Calculated properties

We ran transition-state theory on r²SCAN+rVV10 on (1,3-cyclohexadiene)(methylcyclopentadienyl)iridium adsorbed on a full inhibitor layer of (dimethylamino)trimethylsilane (bound by SiMe3(NMe2) + H* → SiC3H9* + C2H7N; 2.8 per nm²) on amorphous SiO2 with 4.1 OH per nm² (1.45 nm² cell) (remark: not checked against measurements; one patch of a glass that a learned potential made; the slab has a lower form; with estimated vibrations) and found that its log10 of the rate coefficient for molecular desorption in s⁻¹ at 150 °C is 12.1.

When bis(ethylcyclopentadienyl)ruthenium adsorbed on a full inhibitor layer of 2,2,6,6-tetramethyl-3,5-heptanedione (enol) (bound by Hthd → C11H19O2* + ½ H2; 1.7 per nm²) on clean TiN(100) surface (1.78 nm² periodic slab model) is calculated with transition-state theory on rev-vdW-DF2//r²SCAN+rVV10 (remark: not checked against measurements; its electronic state is in doubt; with estimated vibrations), the log10 of the rate coefficient for molecular desorption in s⁻¹ at 150 °C is 12.2.

When MoO2Cl2 adsorbed on Cl(0.5 ML, fourfold hollow)/Cu(100) in a c(2×2) structure (1.01 nm² periodic slab model) is calculated with transition-state theory on r²SCAN+rVV10 (remark: not checked against measurements), the log10 of the rate coefficient for molecular desorption in s⁻¹ at 150 °C is 12.5.